First-principles data

According to r2SCAN, Nb2CN [P4/mmm, no. 123] (+1% biaxial strain parallel to (001)) has a volume per atom of 11.2 Å3/atom.